DFT results

A neutral Si_Ge center in rhombohedral Sn2GeSi5 (#160) (32-atom cell) was studied in r2SCAN, where its DOS within ~0.4 eV of E_F equals 0.044 states/eV per atom.
Within HSE06, a (100) slab of tetragonal Al5P4As (#82) (17.6 Å film) is found to have an ionization energy of 5.54 eV.
The (110) surface of VFeSb (F-43m) (6.1 Å film) was studied in LDA (remark: doubtful: it includes the strain energy of another functional's geometry), where its surface formation energy equals 2.38 J/m².
monoclinic SnPtS2Se2 (#12) was studied in PBE+D3(BJ), where its lowest ω_opt(Γ) (< 0 if imaginary) equals 80.48 cm-1.
Within HSE06@PBE, a (100) slab of orthorhombic Ga5As4Sb (#44) (8.2 Å film) is found to have a calculated lowest direct bandgap of 1.493 eV.
A neutral V_P center (site 2 of 5) in monoclinic GaAl4P5 (#8) (30-atom cell) was studied in LDA (remark: doubtful: the moment doesn't fit the electron count, so bands are partly filled on this k-mesh), where its calculated largest spacing between adjacent energy levels near the Fermi level equals 1.082 eV and its calculated electronic gap between occupied and empty levels equals 0.000 eV.
Within SevenNet-0 (machine-learned potential), a (11-20) slab of delafossite CuInO2 (#166) (10.1 Å film) is found to have a surface formation energy of 0.73 J/m².
monoclinic Ga2Al3As2Sb2P (#8) was studied in LDA, where its volume per atom equals 24.0 Å3/atom.